| Compound | Symmetry | Functional | Result |
|---|---|---|---|
| monoclinic K₂Pb₂Se₃ | C2/c | r2SCAN+rVV10 | crystal density 5.02 g/cm³; cohesion energy 3.23 eV per atom |
| tetragonal Be₄BiN₄Na | I422 | r2SCAN | formation enthalpy -0.58 eV per atom |